First-principles data

hybrid DFT (HSE06) run on beta-gallia, In incorporated on the Ga sublattice paired with Li incorporated on the Ga sublattice, charge -1, spin 1/2, on the Ga site with 4 O at a mean 1.84 Å and the Ga site with 6 O at a mean 2.00 Å, about C1 symmetry, nucleus: Ga with 6 O at 1.84 to 2.12 Å, 4.21 Å from the atom with the most spin (remark: the isotropic part lacks core polarization) finished: ⁶⁹Ga principal hyperfine coupling constant (smallest in magnitude) = -6.27 MHz, middle principal value of A(⁶⁹Ga) by magnitude = -7.23 MHz, ⁶⁹Ga principal hyperfine coupling constant (largest in magnitude) = -7.65 MHz